Crystal  System  Theory  Remark  sum of the two in-plane components of the infrared intensity per cell [km/mol]
clean Si(100)-p(2×2) with buckled dimers  band of the Si-N stretch of N bonded to two C and Si (mixed with the motion of the slab's own bonds; symmetric N-C stretch of CH3 bonded to N; one mode per cell) at the reacting site after the step SiMe3(NMe2) → SiMe3* + NMe2*, 1.2 nm² per periodic cell  DFT (PBEsol)  not checked against measurements; the product may have lower forms; rough, from few k-points  21